{"formula": "H-passivated Si(001)-(2×1) with +1.5% biaxial in-plane strain", "case": "neutral Bi atom on Si's site, 2.44 nm² simulation cell", "xc": "r²SCAN+rVV10", "⟨d(Bi–host)⟩ for the bonds of Bi in the top atomic layer [Å]": 2.75, "average bond length between Bi in the second atomic layer and its host neighbors [Å]": 2.73, "mean Bi–host bond length in the third atomic layer (between the dimer rows) [Å]": 2.69, "mean host–Bi bond length for substitutional Bi in the third atomic layer under a dimer row [Å]": 2.65, "mean bond length of Bi to its host neighbors in the fourth layer, inter-row site [Å]": 2.69, "average Bi bond length to host neighbours, layer 4 (under a dimer row) [Å]": 2.62}